Simulation summary

MACE-MPA-0+D3(BJ) (machine-learned potential) run on AgBGeSe4 (I-4, tetragonal) finished: V/N = 22.7 Å3/atom